Computed values

formula & symmetry & system & method & remark & result \\
\hline
Rb2CdF2Cl2 & I4/mmm & - & DFT-LDA & - & mean electronic relative permittivity 2.707; long-wavelength refractive index (mean over directions) 1.645; birefringence (extraordinary less ordinary index) 0.054 \\
rhombohedral Na$_{2}$LiWO$_{3}$F$_{3}$ & No. 146 & - & AK13 & - & mean electronic relative permittivity 2.289; long-wavelength refractive index (mean over directions) 1.513; birefringence (extraordinary less ordinary index) -0.100 \\
As4Te3SeCl4 & P1 & - & r²SCAN+D3(BJ) & doubtful & mean electronic relative permittivity 9.740; long-wavelength refractive index (mean over directions) 3.121 \\
rhombohedral K$_{3}$Ag$_{3}$Bi$_{2}$ & No. 166 & - & GGA-PBEsol & doubtful & mean electronic relative permittivity 11.15; long-wavelength refractive index (mean over directions) 3.339 \\
orthorhombic B$_{3}$PN$_{2}$ & No. 63 & - & r²SCAN & doubtful & mean electronic relative permittivity 6.351; long-wavelength refractive index (mean over directions) 2.520 \\
monoclinic ordered BaGa$_{2}$Se$_{0.5}$S$_{1.5}$Te$_{2}$ & No. 6 & - & GGA-PBEsol & doubtful & mean electronic relative permittivity 7.221; long-wavelength refractive index (mean over directions) 2.687 \\
orthorhombic Sr$_{2}$MgAs$_{2}$ & No. 36 & - & GGA-PBEsol & doubtful & mean electronic relative permittivity 8.857; long-wavelength refractive index (mean over directions) 2.976 \\
BeZnCd2SeTe3 & Amm2 & - & r²SCAN & doubtful & mean electronic relative permittivity 7.252; long-wavelength refractive index (mean over directions) 2.693 \\
InAl4As3Sb2 & Imm2 & - & GGA-PBEsol & doubtful & mean electronic relative permittivity 11.90; long-wavelength refractive index (mean over directions) 3.450 \\
SnGeS4 & P21 & - & GGA-PBEsol & - & mean electronic relative permittivity 6.851; long-wavelength refractive index (mean over directions) 2.617 \\
monoclinic BeZnCd$_{4}$S$_{6}$ & No. 8 & - & GGA-PBEsol & - & mean electronic relative permittivity 6.101; long-wavelength refractive index (mean over directions) 2.470 \\
orthorhombic SrInGaSe$_{4}$ & No. 23 & - & r²SCAN+D4 & - & mean electronic relative permittivity 5.993; long-wavelength refractive index (mean over directions) 2.448 \\
LiRhS2 & P-3m1 & - & GGA-PBEsol & doubtful & mean electronic relative permittivity 14.65; long-wavelength refractive index (mean over directions) 3.827 \\
monoclinic K$_{3}$BP$_{2}$ & No. 15 & - & r²SCAN+D3(BJ)-ATM & - & mean electronic relative permittivity 4.049; long-wavelength refractive index (mean over directions) 2.012 \\
monoclinic K$_{2}$AcSbSe$_{4}$ & No. 10 & cell parameters taken from K$_{2}$AcSbTe$_{4}$ & GGA-PBEsol & doubtful & mean electronic relative permittivity 6.980; long-wavelength refractive index (mean over directions) 2.642 \\
monoclinic PbCd$_{2}$SeS$_{2}$ & No. 8 & - & GGA-PBEsol & - & mean electronic relative permittivity 7.021; long-wavelength refractive index (mean over directions) 2.650 \\
Lu2S2Se & Immm & - & GGA-PBEsol & - & mean electronic relative permittivity 7.021; long-wavelength refractive index (mean over directions) 2.650 \\
Pb3S2I2 & C2/m & - & r²SCAN & - & mean electronic relative permittivity 7.354; long-wavelength refractive index (mean over directions) 2.712 \\
trigonal SrMg$_{2}$AsP & No. 164 & periodic 2/2 multilayer & GGA-PBEsol & - & mean electronic relative permittivity 8.472; mean lattice thermal conductivity at 300 K 5.758 W/(m K); lattice thermal conductivity across the c axis at 300 K 6.268 W/(m K); lattice thermal conductivity along the c axis at 300 K 4.737 W/(m K); mean lattice thermal conductivity at 300 K with a single isotope of each element 5.819 W/(m K); long-wavelength refractive index (mean over directions) 2.911 \\
orthorhombic SnGeSiN$_{4}$ & No. 74 & - & GGA-PBEsol & doubtful & mean electronic relative permittivity 6.716; mean lattice thermal conductivity at 300 K 23.01 W/(m K); mean lattice thermal conductivity at 300 K with a single isotope of each element 23.94 W/(m K); long-wavelength refractive index (mean over directions) 2.591 \\
triclinic ordered BiClI$_{1.5}$Br$_{0.5}$ & No. 1 & - & HLE16 & - & mean electronic relative permittivity 4.061; long-wavelength refractive index (mean over directions) 2.015 \\
monoclinic ordered AuBS$_{0.5}$TeSe$_{0.5}$ & No. 5 & - & r²SCAN & doubtful & mean electronic relative permittivity 11.81; long-wavelength refractive index (mean over directions) 3.437 \\
orthorhombic ordered Hg$_{0.5}$Zn$_{0.5}$S & No. 26 & - & GGA-PBEsol & doubtful & mean electronic relative permittivity 8.069; mean lattice thermal conductivity at 300 K 2.777 W/(m K); mean lattice thermal conductivity at 300 K with a single isotope of each element 2.820 W/(m K); long-wavelength refractive index (mean over directions) 2.841 \\
chalcopyrite silver aluminum telluride & - & [110] axis strained uniaxially by +0.8% & GGA-PBEsol & doubtful & mean electronic relative permittivity 9.115; long-wavelength refractive index (mean over directions) 3.019 \\
monoclinic ordered Sr$_{1.5}$Ca$_{1.5}$Ga$_{2}$As$_{4}$ & No. 5 & - & GGA-PBEsol & doubtful & mean electronic relative permittivity 11.59; long-wavelength refractive index (mean over directions) 3.405 \\
monoclinic ordered Zn$_{0.5}$Hg$_{0.5}$O & No. 15 & - & GGA-PBEsol & doubtful & mean electronic relative permittivity 7.090; long-wavelength refractive index (mean over directions) 2.663 \\
orthorhombic ordered Cs$_{0.5}$K$_{0.25}$Rb$_{0.25}$AuSe & No. 44 & - & GGA-PBEsol & - & mean electronic relative permittivity 4.879; long-wavelength refractive index (mean over directions) 2.209 \\
tetragonal Cs$_{3}$Au$_{2}$Cl & No. 123 & - & r²SCAN & - & mean electronic relative permittivity 4.135; long-wavelength refractive index (mean over directions) 2.034; birefringence (extraordinary less ordinary index) -0.116 \\
SbNO & Cc & - & r²SCAN+D4 & - & mean electronic relative permittivity 3.906; long-wavelength refractive index (mean over directions) 1.976 \\
rhombohedral RbClF$_{6}$ & No. 166 & - & GGA-PBEsol & - & mean electronic relative permittivity 2.391; long-wavelength refractive index (mean over directions) 1.546; birefringence (extraordinary less ordinary index) 0.035; lowest optical phonon at the zone centre (negative if imaginary) -35.02 cm⁻¹ \\
SrTa2O6 & P-31m & - & r²SCAN & - & mean electronic relative permittivity 3.766; long-wavelength refractive index (mean over directions) 1.941; birefringence (extraordinary less ordinary index) -0.300 \\
K5RbTe2F2 & I4/mmm & - & GGA-PBEsol & - & mean electronic relative permittivity 3.733; long-wavelength refractive index (mean over directions) 1.932; birefringence (extraordinary less ordinary index) -0.002 \\